Simulation summary

transition-state theory on RPBE//r2SCAN+rVV10 gives the reaction H* + H* → H2(g) (recombinative desorption) at the two atoms of one dimer (Si-H and Si-H) on otherwise Cl-saturated Si(001)(2×1) (lateral cell area of 2.36 nm²) (remark: r2SCAN+rVV10 missed its lab check on barriers) a log10 of the rate constant of crossing the barrier in s⁻¹ (400 °C) of -5.0, a log10 of the rate constant of crossing the barrier in s⁻¹ (600 °C) of -0.8, a log10 of the rate constant of crossing the barrier in s⁻¹ (800 °C) of 1.9 and a log10 of the rate constant of crossing the barrier in s⁻¹ (1000 °C) of 3.7.
transition-state theory on RPBE//r2SCAN+rVV10 predicts that the reaction Al (adatom) + In (top layer) → Al (top layer) + In (adatom) (an adatom's exchange into the top layer) on unpassivated clean InP(110) surface (lateral cell area of 1.47 nm²) (remark: not checked against measurements) has a log10 of the rate constant of crossing the barrier in s⁻¹ (400 °C) of 7.1, a log10 of the rate constant of crossing the barrier in s⁻¹ (550 °C) of 8.2 and a log10 of the rate constant of crossing the barrier in s⁻¹ (700 °C) of 8.9.
transition-state theory on HSE06-D3(BJ)//r2SCAN+rVV10 predicts that the ligand transfer F* + AlCl(CH3)2 → CH3* + AlFCl(CH3), which hands CH3 to a top Al atom (originally bonded to 2 O and 2 F) on (0001) surface of fluorinated α-Al2O3, 10.2 F atoms/nm² (A = 1.37 nm² per surface cell) (remark: r2SCAN+rVV10 missed its lab check on barriers; a higher saddle may lie on the way; the products lie above the transition state; the starting site has a lower form) has a log10 of the rate constant of crossing the barrier in s⁻¹ (from the adsorbed state, 150 °C) of 3.6, a log10 of the rate constant of crossing the barrier in s⁻¹ (from the adsorbed state, 250 °C) of 5.2 and a log10 of the rate constant of crossing the barrier in s⁻¹ (from the adsorbed state, 350 °C) of 6.4.
transition-state theory on rev-vdW-DF2//r2SCAN+rVV10 predicts that the reaction N-H* + SiMe3(NHSiMe3) → N-SiMe2(NHSiMe3)* + CH4 (first ligand exchange) on β-Si3N4(0001) terminated with 6.0 NH2 and 6.0 NH groups per nm² (lateral cell size 1.50 nm²) (remark: r2SCAN+rVV10 missed its lab check on barriers) has a log10 of the rate constant of crossing the barrier in s⁻¹ (from the adsorbed state, 100 °C) of -18.6, a log10 of the rate constant of crossing the barrier in s⁻¹ (from the adsorbed state, 200 °C) of -12.2, a log10 of the rate constant of crossing the barrier in s⁻¹ (from the adsorbed state, 300 °C) of -8.1 and a log10 of the rate constant of crossing the barrier in s⁻¹ (from the adsorbed state, 400 °C) of -5.2.
transition-state theory on r2SCAN+rVV10 predicts that the reaction (O)2Hf(NEtMe)2* + H2O → (O)2Hf(NEtMe)(OH)* + HNEtMe (co-reactant's ligand exchange; following O-H* + Hf(NEtMe)4 → O-Hf(NEtMe)3* + HNEtMe and then O-H* + O-Hf(NEtMe)3* → (O)2Hf(NEtMe)2* + HNEtMe; the grafted Hf is bonded to three O of the surface) on hydroxylated monoclinic HfO2(-111) with 2.3×10¹⁴ cm⁻² terminal and 2.3×10¹⁴ cm⁻² bridging OH groups (lateral cell area of 1.31 nm²) (remark: this method missed its lab check on barriers; the products lie above the transition state) has a log10 of the rate constant of crossing the barrier in s⁻¹ (from the adsorbed state, 100 °C) of 3.9, a log10 of the rate constant of crossing the barrier in s⁻¹ (from the adsorbed state, 200 °C) of 5.8, a log10 of the rate constant of crossing the barrier in s⁻¹ (from the adsorbed state, 300 °C) of 7.1 and a log10 of the rate constant of crossing the barrier in s⁻¹ (from the adsorbed state, 400 °C) of 8.0.
transition-state theory on rev-vdW-DF2//r2SCAN+rVV10 gives the reaction O-SiH2(NHtBu)* + H2O + H2O → O-SiH2(OH)* + tBuNH2 + H2O (co-reactant's ligand exchange; following O-H* + SiH2(NHtBu)2 → O-SiH2(NHtBu)* + tBuNH2; the grafted Si is bonded to one O of the surface) on alpha-cristobalite SiO2 (101) surface, single silanol coverage 4.9 /nm² (lateral cell area of 1.63 nm²) (remark: r2SCAN+rVV10 missed its lab check on barriers; a higher saddle may lie on the way; a lower path may exist; the products lie above the transition state) a log10 of the rate constant of crossing the barrier in s⁻¹ (from the adsorbed state, 100 °C) of 0.2, a log10 of the rate constant of crossing the barrier in s⁻¹ (from the adsorbed state, 200 °C) of 2.6, a log10 of the rate constant of crossing the barrier in s⁻¹ (from the adsorbed state, 300 °C) of 4.0 and a log10 of the rate constant of crossing the barrier in s⁻¹ (from the adsorbed state, 400 °C) of 5.1.
transition-state theory on ωB97M-V//r2SCAN+rVV10 with a CCSD(T) cluster correction gives the etch step (*Ge)2Ge(OH)2 + H2O(g) + H2O(g) → (*Ge)Ge(OH)3 + *GeH + H2O(g) (H2O breaking the Ge-Ge back bond, with a second H2O as the proton's relay; once the site has reacted with 1 H2O) on Si0.5Ge0.5(100)-(2×1), with one H on each dimer atom (A = 1.22 nm² per surface cell) (remark: r2SCAN+rVV10 missed its lab check on barriers; a lower path may exist; one random arrangement of the alloy) a log10 of the rate constant of crossing the barrier in s⁻¹ (from the adsorbed state, 25 °C) of -28.1, a log10 of the rate constant of crossing the barrier in s⁻¹ (from the adsorbed state, 250 °C) of -10.9 and a log10 of the rate constant of crossing the barrier in s⁻¹ (from the adsorbed state, 600 °C) of -1.7.
transition-state theory on r2SCAN+rVV10 predicts that the ligand transfer F* + Ga(NMe2)3 → NMe2* + GaF(NMe2)2, which hands NMe2 to a top Hf atom (originally bonded to 6 F) on HfF4(100) (A = 1.52 nm² per surface cell) (remark: this method missed its lab check on barriers; a higher saddle may lie on the way; a lower path may exist; the products lie above the transition state) has a log10 of the rate constant of crossing the barrier in s⁻¹ (from the adsorbed state, 150 °C) of 2.6, a log10 of the rate constant of crossing the barrier in s⁻¹ (from the adsorbed state, 250 °C) of 4.4 and a log10 of the rate constant of crossing the barrier in s⁻¹ (from the adsorbed state, 350 °C) of 5.7.
transition-state theory on r2SCAN+rVV10 gives the reaction S-H* + MoO2Cl2 → S-MoO2Cl* + HCl (first ligand exchange) on SH/H-terminated Ge(100)-(2×1), one of each per dimer, with all SH groups on the same side of the dimer row (lateral cell area of 1.28 nm²) (remark: this method missed its lab check on barriers) a log10 of the rate constant of crossing the barrier in s⁻¹ (from the adsorbed state, 300 °C) of 7.2 and a log10 of the rate constant of crossing the barrier in s⁻¹ (from the adsorbed state, 400 °C) of 7.9.
transition-state theory on HSE06-D3(BJ)//r2SCAN+rVV10 predicts that the reaction Sb (adatom) + Ge (top layer) → Sb (top layer) + Ge (adatom) (an adatom's exchange into the top layer) on clean Si(001)-2×1, with its top layer of Ge (2.36 nm² cell) (remark: not checked against measurements) has a log10 of the rate constant of crossing the barrier in s⁻¹ (400 °C) of 6.9, a log10 of the rate constant of crossing the barrier in s⁻¹ (600 °C) of 8.3, a log10 of the rate constant of crossing the barrier in s⁻¹ (800 °C) of 9.1 and a log10 of the rate constant of crossing the barrier in s⁻¹ (1000 °C) of 9.7.
transition-state theory on r2SCAN+rVV10 predicts that the reaction C5H5* → C5H4* + H* (ligand's decomposition on a metal; following CpH → C5H5* + H) on clean (111) surface of Ir (lateral cell area of 1.02 nm²) has a log10 of the rate constant of crossing the barrier in s⁻¹ (100 °C) of -1.0, a log10 of the rate constant of crossing the barrier in s⁻¹ (200 °C) of 2.1, a log10 of the rate constant of crossing the barrier in s⁻¹ (300 °C) of 4.1 and a log10 of the rate constant of crossing the barrier in s⁻¹ (400 °C) of 5.5.
transition-state theory on rev-vdW-DF2//r2SCAN+rVV10 gives the reaction OH* + H* → H2O(g) (recombinative desorption) at two neighbouring top atoms (Ga-OH and Ga-H) on H-terminated GaN(0001) apart from the reaction site (3/4 ML H, 1.05 nm² supercell) (remark: r2SCAN+rVV10 missed its lab check on barriers; the products lie above the transition state) a log10 of the rate constant of crossing the barrier in s⁻¹ (700 °C) of 5.4, a log10 of the rate constant of crossing the barrier in s⁻¹ (900 °C) of 6.7 and a log10 of the rate constant of crossing the barrier in s⁻¹ (1100 °C) of 7.6.